First-principles data

Crystal & Space group & Case & Method & Remark & Result \\
\hline
an extra Cu atom in densified amorphous SiO2 & - & charge 0, mean over cells' lowest sites & DFT-r2SCAN & not checked against measurements; the glass is a bond-switching model & solution energy referenced to bulk Cu 3.25 eV; insertion energy relative to an isolated Cu atom -0.65 eV \\
gas-phase reaction NbF4(OEt) → NbF4 + OEt & - & - & a collision-limit estimate on r²SCAN-D4//PBE0-D3(BJ) & not checked against measurements & maximum possible log10 k∞ at 200 °C, k∞ in s⁻¹ -22.8; maximum possible log10 k∞ at 300 °C, k∞ in s⁻¹ -15.4; maximum possible log10 k∞ at 400 °C, k∞ in s⁻¹ -10.2 \\
amorphous HfO2 with 6.7 OH per nm² & - & reaction [C4H9S]* + MoO2Cl2 → Cl* + [C4H9S]MoO2Cl at a full inhibitor layer of butanethiol (bound by BuSH + OH* → C4H9S* + H2O; 3.3 per nm²), 1.19 nm² cell, gas at 10 Pa & transition-state theory on rev-vdW-DF2//r²SCAN+rVV10 & not checked against measurements; from a constrained structure, not a true saddle; in the adsorbed product the ligand only bridges to the surface; one patch of a glass that a learned potential made; the constraint may raise the top; the products lie above the transition state; the separated products may be too high; with estimated vibrations & common logarithm of the net per-site reaction rate in s⁻¹ at 250 °C, competition from other reactions ignored 3.1; common logarithm of the net per-site reaction rate in s⁻¹ at 400 °C, competition from other reactions ignored 2.3; common logarithm of the net per-site reaction rate in s⁻¹ at 550 °C, competition from other reactions ignored 1.7 \\
α-cristobalite SiO$_{2}$(101) slab with single (Q3) silanols at a coverage of 4.9 nm⁻² & - & C atom (in C7H12HfNO; bonded to H, 2 C and Hf; one of 5 alike) of the adsorbed product of the step O-Hf(C5H5)(NMe2)2* + H2O → O-Hf(C5H5)(NMe2)(OH)* + HNMe2 (earlier: HfCp(NMe2)3 binds at O-H and loses NMe2 as HNMe2), adsorption density 0.61 nm⁻² & r²SCAN+rVV10 & the product may have lower forms & C-H bond distance 1.08 Å; r(C-C) 1.42 Å; C-Hf bond distance 2.49 Å; vertical position with respect to the top non-H surface atom prior to adsorption 1.9 Å \\
2H-MoS$_{2}$ (P63/mmc) substitutionally doped with vanadium to 3.7×10²⁰ cm⁻³ (2% of the molybdenum sites) & - & bulk layered material, ordered neutral dopants, lattice constants fixed at pristine r2SCAN+rVV10 values, SOC neglected & LAK on r²SCAN+rVV10 geometries & not checked against measurements & Fermi level position below the valence band maximum of the undoped host at the same hole concentration with a jellium background 0.243 eV \\
cyclo[CH(O)CHCHCHCH]* → C5H5* + O* on the Mo(321) surface & - & - & rev-vdW-DF2 & - & length of the breaking O-C bond in the transition state 1.81 Å; abs(ν$_{imag}$) at the TS, rigid slab 462 cm-1; net adsorbate charge at the transition state from Bader analysis -1.67 e; E$_{ZPE}$(TS) − E$_{ZPE}$(IS) -0.04 eV \\
MgO & Fm$\bar{3}$m, cubic & interstitial Ga diffusion, path: the lowest for long-range travel, charge +1 & DFT-r2SCAN & a rival form or path lies close; not checked against measurements & minimum eigenvalue of ΔP$_{ij}$ = P$_{ij}$(saddle) − ⟨P$_{ij}$(ground state)⟩, averaged over orientations, P being the elastic dipole tensor (positive for expansion) -7.6 eV; ΔP$_{2}$ (ΔP$_{1}$ ≤ ΔP$_{2}$ ≤ ΔP$_{3}$), principal values of the saddle-point elastic dipole minus the orientation-averaged ground-state dipole, positive = expansive 2.9 eV; highest principal value of the activation elastic dipole tensor (saddle point minus orientation-averaged ground state, positive for expansion) 13.7 eV \\
aqueous Ga(OH)$_{2}$(H$_{2}$O)-PH$_{2}$ + HF reaction (Ga–P cleavage, GaP cluster model) & - & no further explicit waters, etchant at 1 mol/L, a path on which the metal first binds the new group & PBE0-D3(BJ)/SMD//B3LYP-D4 & this method missed its lab check; the change with temperature is unreliable; the metal has fewer neighbors than in many solids, so may react far more easily than its film; the metal may hold too few waters; ωB97M-V's barriers on metals are below measured ones & log10 of the per-bond transition state theory rate in s⁻¹ at 80 °C in 1 M etchant 2.8 \\
Ru & Fm$\bar{3}$m, cubic & tantalum on a ruthenium site at a coherent twin boundary (CTB) on (111) & RPBE on r²SCAN geometries & not checked against measurements & segregation energy at the site closest to the fault plane (negative = bound) 0.079 eV; segregation energy at the lowest-energy site near the fault (negative = bound) -0.051 eV \\
a free-standing (001) film of 6 cation layers cut from polar orthorhombic (Pca21) ZrO2 & - & polar axis c, 1×2 cell, with 2 × (OH⁻ added on the positive face and H⁺ added on the negative face) per 53 Å² cell & r²SCAN+rVV10 & not checked against measurements & mean cation q$_{Bader}$ (cation layer 1 from the +P face) 2.63 e; mean cation q$_{Bader}$ (cation layer 2 from the +P face) 2.67 e; mean cation q$_{Bader}$ (cation layer 3 from the +P face) 2.68 e; mean cation q$_{Bader}$ (cation layer 4 from the +P face) 2.68 e; mean cation q$_{Bader}$ (cation layer 5 from the +P face) 2.68 e; mean cation q$_{Bader}$ (cation layer 6 from the +P face) 2.63 e \\
a-Si$_{2}$N$_{2}$O surface with 1.7 NH$_{2}$ nm⁻², 3.4 OH nm⁻² and 3.4 NH nm⁻² & - & AsH3 adsorbed, 1.18 nm² supercell & HSE06-D3(BJ)//r²SCAN+rVV10 & not checked against measurements; one patch of a glass that a learned potential made; the slab has a lower form & adsorption energy for molecular (undissociated) adsorption, negative if favorable -0.39 eV \\
Zn/Si co-substituted wurtzite AlN with cation-site fractions of 16.7% Zn and 16.7% Si & - & (0001) film, ε$_{xx}$ = ε$_{yy}$ = +2%, single SQS cell (Al$_{32}$Zn$_{8}$Si$_{8}$N$_{48}$) & DFT (LDA) & the same calculation in r2SCAN+rVV10 missed its lab check & optical dielectric constant normal to the c-axis 4.82; out-of-plane optical dielectric constant (parallel to c) 4.98 \\